Computed values

- Al<sub>5</sub>AsGaP<sub>5</sub> [P1]: DFT-PBEsol electron effective mass m* 0.31 m_0
- Pb3ZrSn2O9 [Cm]: DFT-PBEsol (remark: doubtful) electron effective mass m* 0.38 m_0